DFT results

HSE06 hybrid DFT run on tetragonal Co₃Pt₂Al [P4/mmm] finished: magnetic moment per atom = 1.05 Bohr magnetons per atom
r2SCAN meta-GGA run on LaCoN3 [C2/m], neutral Co vacancy, 30-atom cell finished: calculated largest spacing between adjacent energy levels near the Fermi level = 0.212 eV, calculated HOMO-LUMO gap = 0.212 eV